Crystal, Space group, System, Functional, Remark, Result
A-type Y₂O₃, P-3m1, -1% uniaxial deformation along [11-20], DFT-PBEsol, -, me* 0.77 m_e
D1a WNi₄, -, -, MACE-MPA-0 (machine-learned potential), -, stiffness matrix element C44 133.2 GPa; VRH Poisson's ratio 0.314; longitudinal acoustic velocity (polycrystalline average) 5.499 km s⁻¹; aggregate shear-wave velocity VS 2.863 km s⁻¹; θD from elastic constants 419.4 K
Ta₃TeSe₅, Cm, -, BEEF-vdW, doubtful: it includes the strain energy of another functional's geometry, ΔHf -0.67 eV per atom
Ca₄AgPd₃Zn₂, C2, -, SG4, -, D(E) averaged from about 0.2 eV below to about 0.2 eV above EF 0.438 states/eV per atom
Cd₂Pb₂S₂SeTe, Amm2, -, DFT (r2SCAN), -, "calculated direct gap Eg,dir 1.244 eV"
HfTaSe₄, P-3m1, -, rev-vdW-DF2, -, ΔHf -1.04 eV per atom
C₆H₂₁GaN₃P, Cc, -, HSE06+D3(BJ), doubtful: the cell isn't fully relaxed, calculated E_gap 5.92 eV
Li₆PO₅F, F-43m, -, DFT-PBEsol, -, me* 0.65 m_e